We ran r²SCAN on CoGe (#166) and found that its total magnetic moment per atom is 0.46 μ_B/atom.
We ran r²SCAN on BaAuNiF6 (C2) and found that its total magnetic moment per atom is 0.11 μ_B/atom.